ordered Hf$_{0.25}$Ti$_{0.75}$C in R-3m, (01-18) facet by r2SCAN meta-GGA => WF 4.5 eV
HfZnAl in Imma, (1 1 2) facet by DFT (PBEsol) => WF 4.3 eV
Ca$_5$Rh$_{14}$B$_{10}$ in Fmmm, (0 1 0) facet by r2SCAN meta-GGA => WF 3.8 eV
Y5In2O2 in Imma, (011) surface by r2SCAN meta-GGA => WF 3.3 eV
Ir$_2$InB$_2$ in I4/mmm, (1 0 5) facet by r2SCAN meta-GGA => WF 4.5 eV
Ca$_2$GeN$_2$ in P4$_2$/mbc, (1 1 0) facet by r2SCAN meta-GGA => WF 3.2 eV
Nb$_3$N in Pnma, (1 2 0) facet by DFT-LDA => WF 3.8 eV
Ti$_6$PtSb in Pm-3, (3 1 2) facet by DFT (PBEsol) => WF 3.6 eV
CsAu2Bi2 in C2/m, (001) surface by r2SCAN+rVV10 => WF 1.9 eV
OsB in P-6m2, (11-20) surface by r2SCAN meta-GGA => WF 4.8 eV
Pd$_3$P in Pnma, (2 0 1) facet by r2SCAN meta-GGA => WF 4.8 eV
Zr$_2$Ni$_3$Si$_4$ in Cmce, (1 3 1) facet, no spin by r2SCAN meta-GGA => WF 4.6 eV